{"compound": "Al4CON2", "space_group": "I-42m, tetragonal", "system": "He in an interstitial position (He_i)", "method": "r2SCAN", "He binding energy (one added atom) [eV]": -2.36, "volume occupied by a single inserted He atom [Å3]": 3.8, "change in total cell magnetisation on addition of one helium atom [μ_B]": 0.00}
{"compound": "KHf4Nb2N9", "space_group": "C2, monoclinic", "system": "He in an interstitial position (He_i)", "method": "r2SCAN", "He binding energy (one added atom) [eV]": -0.04, "volume occupied by a single inserted He atom [Å3]": 1.9, "change in total cell magnetisation on addition of one helium atom [μ_B]": 0.00}
{"compound": "MnP-type PtGe", "space_group": "Pnma", "system": "interstitial He", "method": "r2SCAN", "He binding energy (one added atom) [eV]": -2.36, "volume occupied by a single inserted He atom [Å3]": 6.1, "change in total cell magnetisation on addition of one helium atom [μ_B]": 0.00}
{"compound": "hafnium carbodiimide", "space_group": "Pbcn, orthorhombic", "system": "He in an interstitial position (He_i)", "method": "r2SCAN", "remark": "in a cell of 28 atoms", "He binding energy (one added atom) [eV]": -0.01, "volume occupied by a single inserted He atom [Å3]": 5.4}
{"compound": "YPdCu4", "space_group": "F-43m", "system": "interstitial He", "method": "r2SCAN", "remark": "in a cell of 24 atoms", "He binding energy (one added atom) [eV]": -2.85, "volume occupied by a single inserted He atom [Å3]": 10.7}
{"compound": "Sc6Os6Ga17", "space_group": "Fm-3m, cubic", "system": "He in an interstitial position (He_i)", "method": "r2SCAN", "He binding energy (one added atom) [eV]": -0.51, "volume occupied by a single inserted He atom [Å3]": 8.1, "change in total cell magnetisation on addition of one helium atom [μ_B]": 0.00}
{"compound": "LaTiS3", "space_group": "Pnma, orthorhombic", "system": "He in an interstitial position (He_i)", "method": "r2SCAN", "He binding energy (one added atom) [eV]": -1.46, "volume occupied by a single inserted He atom [Å3]": 14.4, "change in total cell magnetisation on addition of one helium atom [μ_B]": 0.00}
{"compound": "Sc5Pd4Pt5ZnSn4", "space_group": "I-4, tetragonal", "system": "He in an interstitial position (He_i)", "method": "LDA", "He binding energy (one added atom) [eV]": -0.73, "volume occupied by a single inserted He atom [Å3]": 2.7, "change in total cell magnetisation on addition of one helium atom [μ_B]": 0.00}
{"compound": "Ba2Zr7O16", "space_group": "R-3, rhombohedral", "system": "He in an interstitial position (He_i)", "method": "r2SCAN", "remark": "in a cell of 25 atoms", "He binding energy (one added atom) [eV]": -0.84, "volume occupied by a single inserted He atom [Å3]": 2.2}
{"compound": "Ta16Ni3Si4", "space_group": "P422, tetragonal", "system": "He in an interstitial position (He_i)", "method": "r2SCAN", "remark": "in a cell of 23 atoms", "He binding energy (one added atom) [eV]": -2.27, "volume occupied by a single inserted He atom [Å3]": 3.4}
{"compound": "ordered Hf1.5Zr2.5N", "space_group": "Ibam, orthorhombic", "system": "He in an interstitial position (He_i)", "method": "r2SCAN", "He binding energy (one added atom) [eV]": -2.32, "volume occupied by a single inserted He atom [Å3]": 6.7, "change in total cell magnetisation on addition of one helium atom [μ_B]": 0.00}
{"compound": "Ca2Ta4C5", "space_group": "P-3m1, trigonal", "system": "He in an interstitial position (He_i)", "method": "r2SCAN", "remark": "in a cell of 33 atoms", "He binding energy (one added atom) [eV]": -1.26, "volume occupied by a single inserted He atom [Å3]": 6.0}
{"compound": "Hf2InN", "space_group": "P63/mmc", "system": "interstitial He", "method": "r2SCAN", "He binding energy (one added atom) [eV]": -3.10, "volume occupied by a single inserted He atom [Å3]": 5.3, "change in total cell magnetisation on addition of one helium atom [μ_B]": 0.00}
{"compound": "LaScZr2S6", "space_group": "C2/m, monoclinic", "system": "He in an interstitial position (He_i)", "method": "r2SCAN", "He binding energy (one added atom) [eV]": -0.35, "volume occupied by a single inserted He atom [Å3]": 4.9, "change in total cell magnetisation on addition of one helium atom [μ_B]": 0.00}
{"compound": "RbZr2Ir3Pd2Al2As2", "space_group": "P-3m1", "system": "interstitial He", "method": "r2SCAN", "remark": "in a cell of 36 atoms", "He binding energy (one added atom) [eV]": -0.47, "volume occupied by a single inserted He atom [Å3]": 5.9}
{"compound": "Hf2AuC", "space_group": "Cmcm, orthorhombic", "system": "He in an interstitial position (He_i)", "method": "r2SCAN", "He binding energy (one added atom) [eV]": -2.24, "volume occupied by a single inserted He atom [Å3]": 5.8, "change in total cell magnetisation on addition of one helium atom [μ_B]": 0.00}
{"compound": "Pa3P4", "space_group": "I-43d", "system": "interstitial He", "method": "r2SCAN", "He binding energy (one added atom) [eV]": -2.52, "volume occupied by a single inserted He atom [Å3]": 5.0, "change in total cell magnetisation on addition of one helium atom [μ_B]": 0.00}
{"compound": "Sc5Ta2N8", "space_group": "C2/m, monoclinic", "system": "He in an interstitial position (He_i)", "method": "r2SCAN", "He binding energy (one added atom) [eV]": -0.66, "volume occupied by a single inserted He atom [Å3]": 1.8, "change in total cell magnetisation on addition of one helium atom [μ_B]": 0.00}
{"compound": "La2CeYTi2O10", "space_group": "Pm", "system": "interstitial He", "method": "PBEsol", "He binding energy (one added atom) [eV]": -0.48, "volume occupied by a single inserted He atom [Å3]": 3.4, "change in total cell magnetisation on addition of one helium atom [μ_B]": 0.00}
{"compound": "Nb3S4", "space_group": "P63/m", "system": "interstitial He", "method": "r2SCAN+rVV10", "He binding energy (one added atom) [eV]": 0.03, "volume occupied by a single inserted He atom [Å3]": -0.1, "change in total cell magnetisation on addition of one helium atom [μ_B]": 0.00}
{"compound": "hexagonal C40 titanium disilicide", "system": "He in an interstitial position (He_i)", "method": "r2SCAN", "He binding energy (one added atom) [eV]": -3.44, "volume occupied by a single inserted He atom [Å3]": 8.2, "change in total cell magnetisation on addition of one helium atom [μ_B]": 0.00}
{"compound": "Si5O4N4", "space_group": "Pmc21, orthorhombic", "system": "He in an interstitial position (He_i)", "method": "r2SCAN", "He binding energy (one added atom) [eV]": -0.28, "volume occupied by a single inserted He atom [Å3]": 1.7, "change in total cell magnetisation on addition of one helium atom [μ_B]": 0.00}
{"compound": "δ-Pd2Al3", "system": "He in an interstitial position (He_i)", "method": "r2SCAN", "remark": "in a cell of 15 atoms", "He binding energy (one added atom) [eV]": -1.23, "volume occupied by a single inserted He atom [Å3]": 3.4}
{"compound": "Ni2SiP5", "space_group": "C2/m", "system": "interstitial He", "method": "r2SCAN", "He binding energy (one added atom) [eV]": -0.19, "volume occupied by a single inserted He atom [Å3]": 0.9, "change in total cell magnetisation on addition of one helium atom [μ_B]": 0.00}